Computed values

Formula	System	Functional	Remark	Isotropic component of the tin-119 hyperfine tensor [MHz]	Axial component b of the tin-119 hyperfine tensor (A∥ = A_iso + 2b) [MHz]
rutile stannic oxide	Ag incorporated on the Sn sublattice, charge 0, spin 1/2, about C2h symmetry, nucleus: Sn with 6 O at 2.02 to 2.07 Å, 3.21 Å from the atom with the most spin, mean of 2 alike	PBEsol on HSE06 geometries	the isotropic part lacks core polarization	120	-4.57